{"formula": "In2GaAlSb4", "sg": "I-42m", "xc": "r2SCAN", "CBM effective mass [m_0]": 0.04}
{"formula": "ordered CdS0.4Te0.6", "sg": "I-4m2", "xc": "PBEsol", "CBM effective mass [m_0]": 0.06}
{"formula": "ordered PbS0.4Te0.6", "sg": "C2/m", "xc": "HSE06", "CBM effective mass [m_0]": 0.15}
{"formula": "Li4HF3", "sg": "Pm-3m", "xc": "LDA", "CBM effective mass [m_0]": 1.29}
{"formula": "RaCaSe2", "sg": "R-3m", "xc": "optB88-vdW", "CBM effective mass [m_0]": 0.42}
{"formula": "Ba2PbS3", "sg": "P-3m1", "xc": "PBEsol", "CBM effective mass [m_0]": 0.34}
{"formula": "K2V2Br5Cl", "sg": "Amm2", "xc": "r²SCAN+rVV10", "remark": "not the ground state", "CBM effective mass [m_0]": 0.96}
{"formula": "In2Ga2P3Sb", "sg": "Cmm2", "xc": "HSE06", "CBM effective mass [m_0]": 0.09}